[DFT-HSE06] KBiSTe (space group P21/m): hole effective mass m_h* harmonically averaged over directions = 0.886 m_0
[DFT-PBEsol] CuPt-ordered AlAs2Ga (space group #160): hole effective mass m_h* harmonically averaged over directions = 0.136 m_0
[r2SCAN-L] wurtzite GaP (space group P63mc): hole effective mass m_h* harmonically averaged over directions = 0.286 m_0 [measured: GaP (F-43m): hole mass = 0.67 m_e (300 K)]
[DFT-r2SCAN] SSeSn (space group #7), SL with (m, n) = (2, 2): hole effective mass m_h* harmonically averaged over directions = 0.678 m_0